[MACE-MPA-0 (machine-learned potential)] Hf6VSb2 (P-62m): bulk modulus B = 103 GPa
[SevenNet-0 (machine-learned potential)] TiMnFeCo (F-43m): bulk modulus B = 133 GPa
[PBEsol+D3(BJ)] Rb2GeClBr3 (Immm): bulk modulus B = 23 GPa
[GGA-PBEsol] NaRhS2 (P-3m1): bulk modulus B = 74 GPa
[N12] ordered Mo0.5W0.5O3 (P1) (remark: doubtful): bulk modulus B = 136 GPa
[r²SCAN+D3(BJ)] MoNbSe4 (Pmma): bulk modulus B = 47 GPa
[GGA-PBEsol] ordered PbS0.2Te0.8 (R-3m): bulk modulus B = 47 GPa
[PET-MAD-S 1.6 (machine-learned potential)] BaSrCa4P4 (C2/m): bulk modulus B = 40 GPa
[PET-MAD-S 1.6 (machine-learned potential)] LiBaInCl6 (P312): bulk modulus B = 28 GPa
[r²SCAN] Rb2K2AuBr2Cl (P2/m): bulk modulus B = 15 GPa
[PET-OMat-S (machine-learned potential)] LaLu2NiAl3Ge2 (Amm2): bulk modulus B = 83 GPa
[PET-OMat-S (machine-learned potential)] TaCo2B4 (Immm): bulk modulus B = 293 GPa